Calculated properties

We ran r2SCAN+rVV10 on Cu2InAlTe4 [I-42m] (at 600 K) and found that its a-axis κph within one 100 nm crystallite is 2.2 W/(m K), its lattice thermal conductivity along the b axis within a single 100 nm grain is 2.2 W/(m K) and its κL along c in a single 100 nm grain is 1.7 W/(m K).